Calculated properties

At the r2SCAN+rVV10 level, one NO molecule in fluorosilicate glass (SiOF) with 7 atomic percent fluorine (model composition Si36F8O68) (in a ring of 9 Si and 9 O atoms at the bottleneck of a single cell, with a closest contact of 2.38 Å (N–F), centered 1.58 Å from the nearest atom in the unperturbed amorphous structure) (remark: not checked against measurements; the glass is a bond-switching model; the search can miss sites where the gas takes an electron or reacts; a lower path may be missing) shows a barrier to permeation (highest point of the easiest path through the glass, relative to the free gas) of 0.59 eV, a barrier to diffusion (highest point of the easiest path through the glass, relative to the lowest site) of 0.93 eV and a zero-point correction to the barrier to permeation of 0.05 eV.